Calculated properties

compound & symmetry & theory & figure of merit zT at 600 K and optimal hole doping, with κ$_l$ scaled from its 300 K value \\
\hline
PS$_2$ & #4 & derived from AMSET without the carriers' screening of phonons (r²SCAN's bands fitted to HSE06's, with spin-orbit coupling), and from the phonons' Boltzmann equation (r²SCAN+rVV10) & 0.27 \\
ordered Mg$_{0.5}$Zn$_{0.5}$S & #115 & derived from AMSET without the carriers' screening of phonons (r²SCAN's bands fitted to HSE06's, with spin-orbit coupling), and from the phonons' Boltzmann equation (r²SCAN+rVV10) & 0.088 \\
CsLaZnTe3 & Cmcm & derived from AMSET without the carriers' screening of phonons (r²SCAN's bands fitted to HSE06's, with spin-orbit coupling), and from the phonons' Boltzmann equation (r²SCAN+rVV10) & 0.308 \\
CuBe$_2$GaTe$_4$ & #121 & derived from AMSET without the carriers' screening of phonons (r²SCAN's bands fitted to HSE06's, with spin-orbit coupling), and from the phonons' Boltzmann equation (r²SCAN) & 0.122 \\
ordered GaSb$_{0.5}$P$_{0.5}$ & #122 & derived from AMSET without the carriers' screening of phonons (r²SCAN's bands fitted to HSE06's, with spin-orbit coupling), and from the phonons' Boltzmann equation (r²SCAN+rVV10) & 0.16 \\
hafnium(IV) selenide (HfSe$_2$) & #164 & derived from AMSET without the carriers' screening of phonons (r²SCAN's bands fitted to HSE06's, with spin-orbit coupling), and from the phonons' Boltzmann equation (r²SCAN+rVV10) & 0.112 \\
AgCd$_2$AlS$_4$ & #121 & derived from AMSET without the carriers' screening of phonons (r²SCAN's bands fitted to HSE06's, with spin-orbit coupling), and from the phonons' Boltzmann equation (r²SCAN+rVV10) & 0.54 \\
Y2TeS2 & Immm & derived from AMSET without the carriers' screening of phonons (r²SCAN's bands fitted to HSE06's, with spin-orbit coupling), and from the phonons' Boltzmann equation (r²SCAN) & 0.122 \\
Si$_2$TeS$_2$ & #9 & derived from AMSET without the carriers' screening of phonons (r²SCAN's bands fitted to HSE06's, with spin-orbit coupling), and from the phonons' Boltzmann equation (r²SCAN+rVV10) & 0.51 \\
chalcopyrite AGS & - & derived from AMSET without the carriers' screening of phonons (r²SCAN's bands fitted to HSE06's, with spin-orbit coupling), and from the phonons' Boltzmann equation (r²SCAN) & 0.75 \\
chalcopyrite silver aluminum diselenide & - & derived from AMSET without the carriers' screening of phonons (r²SCAN's bands fitted to HSE06's, with spin-orbit coupling), and from the phonons' Boltzmann equation (r²SCAN) & 0.86 \\
Ba$_2$YInSe$_5$ & #36 & derived from AMSET without the carriers' screening of phonons (r²SCAN's bands fitted to HSE06's, with spin-orbit coupling), and from the phonons' Boltzmann equation (r²SCAN) & 0.158 \\
AsSe$_2$ & #4 & derived from AMSET without the carriers' screening of phonons (r²SCAN's bands fitted to HSE06's, with spin-orbit coupling), and from the phonons' Boltzmann equation (r²SCAN+rVV10) & 0.795 \\
wurtzite-derived Mg$_2$SbN$_3$ & - & derived from AMSET without the carriers' screening of phonons (r²SCAN's bands fitted to HSE06's, with spin-orbit coupling), and from the phonons' Boltzmann equation (r²SCAN) & 0.0114 \\
Sc2TeSe2 & Immm & derived from AMSET without the carriers' screening of phonons (r²SCAN's bands fitted to HSE06's, with spin-orbit coupling), and from the phonons' Boltzmann equation (r²SCAN) & 0.096 \\
PbSnS$_2$ & #26 & derived from AMSET without the carriers' screening of phonons (r²SCAN's bands fitted to HSE06's, with spin-orbit coupling), and from the phonons' Boltzmann equation (r²SCAN+rVV10) & 0.334 \\